First-principles data

## clean W(110), reaction CoCp(CO)2 → C7H4CoO2* + H* (by C-H scission; CoCp(CO)2 = dicarbonyl(cyclopentadienyl)cobalt), surface cell area 1.13 nm²
r²SCAN+rVV10 results
remark: this method missed its lab check on barriers; the adsorbed molecule has a nearly broken bond
Ea from the adsorbed state: 0.90 eV

## Si0.5Ge0.5(100)-(2×1):H (one H per dimer atom), etch step (*Si)2SiH2 + H(g) → (*Si)SiH3 + *Si• (H• breaking the Si-Si back bond; once the site has reacted with 1 H2), at a site with one Si that starts bonded to H at 1.49, H at 1.49, Si at 2.35 and Si at 2.35 Å, whose 2.35 Å bond breaks, 1.22 nm² cell
HSE06-D3(BJ)//r²SCAN+rVV10 with a CCSD(T) cluster correction results
remark: not checked against measurements; one random arrangement of the alloy
energy of reaction (infinitely separated reactants to product): -1.05 eV

## aqueous conversion of [TiO(C2H3O2)(OH)2(H2O)2]⁻ (distorted octahedral, singlet, ligand bound by 1 carboxyl O) to [Ti(C2H3O2)(OH)4]⁻ (trigonal bipyramidal, singlet, ligand bound by 1 carboxyl O), balanced by liquid water; ligand, in any protonation state: acetate
r²SCAN-D4/SMD//B3LYP-D4 with no outer waters results
remark: not checked against measurements
ΔG°(25 °C): -15.9 kJ/mol

## Lu vacancy on Al/Lu-terminated C15 Al2Lu(110), non-reconstructed surface, lowest-γ termination
RPBE + transition-state theory with r²SCAN vibrations results
remark: the same calculation in r2SCAN missed its lab check on pure metals' adatoms; this ideal face wouldn't be stable in equilibrium
log10[Dd (cm²/s)] along [-110] at T = 300 °C: -9.8
log10 [δ_sD_s (cm³/s)] along [-110], 100 °C, stoichiometric compound: -27.0
log10 [δ_sD_s (cm³/s)] along [-110], 300 °C, stoichiometric compound: -21.0
log10 [δ_sD_s (cm³/s)] along [-110], 400 °C, stoichiometric compound: -19.3

## wurtzite Al0.75Sc0.25N with Zn on 4.17% of the cation sites and O on 4.17% of the anion sites, stress-free, one quasi-random Al34Sc12Zn2N46O2 cell, single domain
LDA results
remark: the same calculation in r2SCAN+rVV10 missed its lab check
piezoelectric charge constant d33: 19.2 pm/V
piezoelectric charge constant d31: -7.1 pm/V
piezoelectric charge constant d15: -3.2 pm/V
piezoelectric strain coefficient d33,f of a laterally clamped film, along c: 10.82 pm/V

## bixbyite In2O3 (Ia-3), S on O's site, in its lowest form at each charge
HSE06 results
remark: not checked against measurements
relaxation volume in charge state +2 with the Fermi level at the valence band maximum: 15.4 Å^3
defect relaxation volume in charge state +2 at EF = E_CBM: 27.3 Å^3
minimum dE_f/dε over defect orientations for biaxial tensile strain in the (001) plane, q = +2, EF at the VBM: -250 meV/%
largest (most positive) strain derivative of the formation energy among defect orientations, (001) biaxial tension, charge state +2, Fermi level at the valence band maximum: -25 meV/%
dE_f/dε for uniaxial stress ∥ [110] (ε > 0 in tension, q = +2, EF = E_VBM, min. over orientations): -109 meV/%
max ∂E_form/∂ε for [110] uniaxial stress, tension positive, maximum taken over orientations, charge state q = +2, εF = VBM: 20 meV/%

## SiHMe3 adsorbed on fluorinated β-Ga2O3(010), with 2.9 terminal F and 8.7 bridging F per nm², coverage 0.73 × 10¹⁴ cm⁻², molecular state
rev-vdW-DF2//r²SCAN+rVV10 results
remark: not checked against measurements; the surface is metastable, as it has a lower form; at best metastable, as a reacted form is lower in r2SCAN+rVV10
E_ads (negative for stable adsorption): -1.04 eV

## the first transition state in the aqueous cleavage of the Si-O bond of Si(OCH2CH3)3-OCH2CH3 by water, 3 further explicit waters, in pure water, associative path; at this point: Si-O forms and 3 H transfers
ωB97M-V/SMD//B3LYP-D4 results
Wiberg bond order between the central Si and the leaving O: 0.55
IAO charge on the central Si atom: 1.84 e
leaving O atom charge (IAO): -0.73 e
Wiberg bond order (WBO) of the forming silicon–oxygen bond: 0.56